Calculated properties

compound & space group & system & method & result & observed \\
\hline
fluorite-type CuAl₂ & Fm3̄m, no. 225 & - & DFT (PBE) & a-axis length 5.783 Å; crystallographic density Dx 4.035 g cm⁻³; nearest-neighbor distance averaged over all atoms 2.504 Å; shortest interatomic distance 2.504 Å & CuAl2 (θ, tetragonal, I4/mcm): density = 4.34 g/cm³ \\
B2PN & P-4m2 & S substituting for P, 12.5% S & DFT (PBE) & a-axis length 2.920 Å; c 4.110 Å; average distance from the dopant site to its 4 nearest neighbors 1.917 Å; ΔV/V (per-atom volumes) -0.167 % & - \\
AuAgF₄ & Fmmm, no. 69 & Pb substitutional on Ag, 1/4 substitution & r2SCAN meta-GGA & a-axis length 8.110 Å; unit-cell edge length b 8.118 Å; c 10.93 Å; average distance from the dopant site to its 8 nearest neighbors 2.515 Å; ΔV/V (per-atom volumes) 2.691 % & - \\
Y₂NP & R3̄m, no. 166 & - & DFT (PBEsol) & a-axis length 3.653 Å; c 18.51 Å & - \\